With PBEsol, we obtain for monoclinic LiHg2TlSeS3 [Cm] a longitudinal speed of sound in a polycrystal of 3.073 km/s, a transverse speed of sound in a polycrystal of 1.461 km/s and an elastic Debye temperature of 167.0 K.
Calculations on trigonal TaNb3V2C3 [P3m1] with PET-MAD-S 1.6 (machine-learned potential) yield a volume of 13.0 Å³ per atom.
With r2SCAN, we obtain for orthorhombic ordered MoGe0.25Si1.75 [Pmm2] a density of states within about 0.4 eV of the Fermi level of 0.100 states/eV per atom.
With PBEsol, we obtain for monoclinic CoNi2Si3P6 [C2] a formation energy of -0.29 eV per atom.